Computed values

Compound; Space group; Theory; Result
Ba3InRhO6; R-3c; r2SCAN; "electron Fröhlich parameter α_e 1.70; electron polaron binding energy 80 meV; e⁻ polaron eff. mass 0.65 m_0; dimensionless Fröhlich hole–phonon coupling constant 5.04; E_b (hole polaron) 249 meV; ⟨ħω_LO⟩ 46 meV"
LiTlO2; I41/amd; r2SCAN; "electron Fröhlich parameter α_e 1.68; electron polaron binding energy 76 meV; e⁻ polaron eff. mass 0.45 m_0; dimensionless Fröhlich hole–phonon coupling constant 3.33; E_b (hole polaron) 157 meV; ⟨ħω_LO⟩ 44 meV"
BaSrMgSbP; Cmc21; r2SCAN+rVV10 and r2SCAN; "electron Fröhlich parameter α_e 0.922; electron polaron binding energy 23 meV; e⁻ polaron eff. mass 0.44 m_0; dimensionless Fröhlich hole–phonon coupling constant 1.09; E_b (hole polaron) 27 meV; polaronic hole mass 0.60 m_0"
LBO (LiB3O5); Pna21; r2SCAN; "electron Fröhlich parameter α_e 2.34; electron polaron binding energy 240 meV; e⁻ polaron eff. mass 1.3 m_0; dimensionless Fröhlich hole–phonon coupling constant 5.96; ⟨ħω_LO⟩ 100 meV"
InOBr; Pmmn; r2SCAN+rVV10 and r2SCAN; "electron Fröhlich parameter α_e 1.35; electron polaron binding energy 52 meV; e⁻ polaron eff. mass 0.36 m_0; ⟨ħω_LO⟩ 38 meV"
pseudowollastonite-type SrGeO3; -; r2SCAN; "electron Fröhlich parameter α_e 2.55; electron polaron binding energy 133 meV; e⁻ polaron eff. mass 0.75 m_0; ⟨ħω_LO⟩ 50 meV"
Be2GeSiP4; I-4; r2SCAN; "electron Fröhlich parameter α_e 0.117; electron polaron binding energy 6.6 meV; e⁻ polaron eff. mass 0.35 m_0; dimensionless Fröhlich hole–phonon coupling constant 0.136; E_b (hole polaron) 7.7 meV; polaronic hole mass 0.43 m_0"
BaPdF6; R-3; r2SCAN; "electron Fröhlich parameter α_e 10.8; dimensionless Fröhlich hole–phonon coupling constant 12.1; ⟨ħω_LO⟩ 26 meV"